First-principles data

α-Al2O3 (R-3c, No. 167), lithium on the aluminum site, N↑ − N↓ equivalent to 2 μB at q = +2 and 1 μB at q = +1
functional: hybrid DFT (HSE06)
mass-weighted displacement ΔQ between the charge states (+2/+1): 1.46 amu^½ Å
largest displacement of an atom between the charge states (+2/+1): 0.15 Å

cubic Y2O3, oxygen interstitial, spin magnetic moments of 0 and 1 μB in charge states 0 and -1, respectively, metastable in charge state 0
functional: hybrid DFT (HSE06)
remark: one charge is never the lowest (negative U)
mass-weighted displacement ΔQ between the charge states (0/-1): 5.58 amu^½ Å
largest displacement of an atom between the charge states (0/-1): 1.08 Å